H/Si(100)-(2×1) (1 H per dimer atom, then H → F at 6.8 nm⁻²), recoil ejection of F from the surface, 6.914 eV primary knock-on atom F in the topmost position, 1 F–Si bond to the slab, directed along the normal toward vacuum, 1.18 nm² cell, 0 K, one simulation; r2SCAN molecular dynamics; kinetic energy of F along the surface normal at t = 6.73 fs 5.22 eV; kinetic energy of F along the surface normal at t = 14.88 fs 3.24 eV; kinetic energy of F along the surface normal at t = 25.39 fs 1.84 eV; kinetic energy of F along the surface normal at t = 36.53 fs 1.18 eV; kinetic energy of F along the surface normal at t = 53.04 fs 0.78 eV; kinetic energy of F along the surface normal at t = 72.19 fs 0.59 eV